compound, symmetry, method, result
GaCuBaF₆, C2, r²SCAN, density 4.53 g/cc
LaSbO₄, I4₁/a, r²SCAN, V/N 14.4 Å^3/atom
MnCeBa₃S₆, R3̄c, r2SCAN+rVV10, mean net atomic charge of Ba from Bader analysis 1.48 e; mean net atomic charge of Ce from Bader analysis 1.91 e; mean net atomic charge of Mn from Bader analysis 1.26 e; mean net atomic charge of S from Bader analysis -1.27 e
BeP₂, P2₁/c, r²SCAN, C44 55.6 GPa; C55 75.2 GPa; C66 73.5 GPa; C15 -6.1 GPa; C25 7.1 GPa; C35 -0.9 GPa
CsRbHgF6, P3m1, r²SCAN, effective mass of holes in the a–b plane 16 m_0
InO₂H, Pmn2₁, r²SCAN, In 5s orbital occupancy per atom 0.6; mean energy of the filled indium 5s states measured from the valence band edge -4.53 eV; In 5p orbital occupancy per atom 0.7; mean energy of the filled indium 5p states measured from the valence band edge -2.85 eV; O 2p orbital occupancy per atom 4.9; mean energy of the filled oxygen 2p states measured from the valence band edge -2.18 eV
RhCrSrP₂, I4̄m2, r²SCAN, magnetic moment per atom 0.00 Bohr magnetons per atom
Na2Ta2(P2O7)3, P63/m, r²SCAN, energy separation ΔE to the next valence band 0.00 eV